DFT results

ZnCd3Sn4As6Sb2 [P1]; B1WC (remark: doubtful: it includes the strain energy of another functional's geometry); ΔH_mix relative to Cd2Sn2As3Sb (C2) and Zn2Sn2As3Sb (C2) 5.997 meV per atom
triclinic Zn3CdSn4As6Sb2 [P1, no. 1]; DFT (r2SCAN); ΔH_mix relative to Cd2Sn2As3Sb (C2) and Zn2Sn2As3Sb (C2) 6.297 meV per atom